Calculated properties

Sn3Sb2As (space group I4/mmm) was studied in PET-OMAD-S (machine-learned potential), where its volume equals 26.6 Å³/atom.
Neutral niobium on the titanium site (Nb_Ti) (site 2 of 2) in NbTi2Zr2N5 (space group R3m) (40-atom supercell) was studied in r2SCAN+SOC (remark: doubtful: the cells may differ in a second way, such as a distortion that only some of them made, so their differences needn't come from the stated change), where its density of states within about 0.4 eV of the Fermi level equals 0.376 states/eV per atom.
Within AM05, Ta14SiGe (space group Cmmm) (remark: doubtful: it includes the strain energy of another functional's geometry) is found to have a formation energy of -0.03 eV/atom.
Within r2SCAN+D3(BJ)-ATM, neutral tantalum on the lanthanum site (Ta_La) in TaLaSr2O6 (space group P21/c) (40-atom supercell) (remark: doubtful: the moment doesn't fit the electron count, so bands are partly filled on this k-mesh) is found to have a net spin moment of the cell of 0.889 μB and a largest spin moment on one atom of 0.368 μB.
Neutral carbon in an interstitial position (C_i) in Sc3O (space group P6322) (24-atom supercell) was studied in DFT (PBEsol), where its density of states within about 0.4 eV of the Fermi level equals 1.096 states/eV per atom.
Within DFT (PBEsol), a (110)-oriented surface of RhAgRb2Cl6 (space group Fm-3m) (14.0 Å slab) is found to have a surface energy of 0.27 J/m2.
A neutral phosphorus-site vacancy (V_P) in GaY8P3Se4 (space group R-3m) (32-atom supercell, referenced to the pure elements) was studied in r2SCAN+SOC (remark: doubtful: it includes the strain energy of another functional's geometry), where its formation energy equals 4.51 eV.
Within hybrid DFT (HSE06), Se substituting for P in CdGePAs (space group Cc) (1 in 8) is found to have a theoretical widest gap near the Fermi level of 0.737 eV and a theoretical gap between filled and empty levels of 0.000 eV.
A neutral niobium-site vacancy (V_Nb) in NbZr2CN2 (space group I4/mmm) (30-atom supercell) was studied in DFT (r2SCAN), where its density of states within about 0.4 eV of the Fermi level equals 0.211 states/eV per atom.
Within MS-B86bl, a (10-11)-oriented surface of Al3Co2 (space group R-3m) (9.4 Å slab) is found to have a work function of 4.13 eV.
Within DFT (PBEsol), Mg2AgGaSe4 (space group I-42m) is found to have a formation energy of -0.81 eV/atom.
Within DFT-LDA, Ta substituting for Sc in ScGaAl (space group P-6m2) (1 in 12) is found to have a density of states within about 0.4 eV of the Fermi level of 0.371 states/eV per atom.
Within DFT (PBEsol), antimony substituting for cadmium (Sb_Cd) in CdCN2 (space group R-3m) (1 of 8 replaced) is found to have a theoretical widest gap near the Fermi level of 1.734 eV and a theoretical gap between filled and empty levels of 0.000 eV.
AuV4C2S (space group P-6m2) was studied in hybrid DFT (HSE06), where its density of states within about 0.2 eV of the Fermi level equals 0.477 states/eV per atom.
Within r2SCAN+SOC, cobalt substituting for nickel (Co_Ni) in NiZr5Sb3 (space group P63/mcm) (x_Co = 16.7%) is found to have a density of states within about 0.4 eV of the Fermi level of 0.641 states/eV per atom.
A sheet of SnGeO3 (space group R-3) (2 layers) was studied in r2SCAN+rVV10, where its cleavage energy equals 0.28 J/m2.
Within hybrid DFT (HSE06), a (010)-oriented surface of SnZnAsSb (space group Cc) (12.9 Å slab) is found to have a mean distance to the nearest neighbour of 2.558 Å, a distance between the film's outermost nuclei of 11.33 Å and a shortest distance between two atoms of 2.446 Å.
A (100)-oriented slab of InZnZr2 (~11 Å thick ({110} of the parent tetragonal lattice), outermost In replaced by Sn) was studied in optPBE-vdW, where its density of states within about 0.2 eV of the Fermi level equals 0.894 states/eV per atom.
Within DFT (r2SCAN), Ga3In4P3As4 (space group Cm) is found to have a lattice constant a of 7.140 Å, a lattice constant b of 4.121 Å and a lattice constant c of 23.77 Å.
Within PET-OMat-S (machine-learned potential), a neutral copper-site vacancy (V_Cu) (9-fold site) in ZnCu2Y (space group Pnma) (32-atom supercell, referenced to the pure elements) is found to have a formation energy of 0.80 eV.
Rhenium substituting for cobalt (Re_Co) in CsCl-type GaCo (1 of 16 replaced) was studied in WC, where its density of states within about 0.4 eV of the Fermi level equals 0.548 states/eV per atom.
NpAs (space group Fm-3m) was studied in DFT (PBEsol), where its density of states within about 0.4 eV of the Fermi level equals 3.145 states/eV per atom, its spin polarisation near the Fermi level equals 90.16 % and its largest spin moment on one atom equals 3.376 μB. When it is measured, the ordered moment is 2.5 μB (NaCl type, single crystal, for Np, field-induced ferromagnetic state at 50 kOe, neutron diffraction).
Mg2HgSeSTe (space group Cm) was studied in PET-OMat-S (machine-learned potential), where its bulk modulus equals 42 GPa.
The (311) surface of CaF2 (space group Fm-3m) (16.3 Å film) was studied in hybrid DFT (HSE06), where its mean distance to the nearest neighbour equals 2.272 Å, its distance between the film's outermost nuclei equals 15.52 Å and its shortest distance between two atoms equals 2.107 Å.
Within PBEsol0, a neutral sulfur-site vacancy (V_S) (next to 3 Zr) in ZrHfSSe3 (space group P3m1) (48-atom supercell) (remark: doubtful: the moment doesn't fit the electron count, so bands are partly filled on this k-mesh) is found to have a theoretical gap between filled and empty levels of 0.000 eV, a net spin moment of the cell of 1.5 μB and a largest spin moment on one atom of 0.169 μB.
Within DFT (PBEsol), a (10-10)-oriented surface of PbZnF6 (space group R-3) (7.6 Å slab) is found to have an ionization energy of 8.51 eV.
Within DFT (r2SCAN), Al substituting for Si in BeSiSb2 (space group I-42d) (1 in 8) is found to have a theoretical widest gap near the Fermi level of 0.554 eV and a theoretical gap between filled and empty levels of 0.000 eV.
A (100)-oriented surface of InNi2Np2 (space group P4/mbm) (7.0 Å slab) was studied in vdW-DF2 (remark: not the ground state; doubtful: it includes the strain energy of another functional's geometry), where its surface energy equals 1.01 J/m2.
Ca3NSb (space group P63/mmc) was studied in hybrid DFT (HSE06), where its theoretical widest gap near the Fermi level equals 1.225 eV and its theoretical gap between filled and empty levels equals 1.225 eV.
Within DFT (r2SCAN), a (101)-oriented surface of Cu4HfY (space group P4/mmm) (9.3 Å slab) is found to have a surface energy of 1.86 J/m2.
Within DFT (PBEsol), AlCuNi2 (space group I4/mmm) (remark: without LO-TO splitting) is found to have a highest zone-center phonon frequency of 335 cm-1.
Within DFT (PBEsol), a (110)-oriented surface of Ni3Fe2Mn5 (space group P4/mmm) (4.0 Å slab) is found to have a net magnetic moment of 2.64 μB/atom.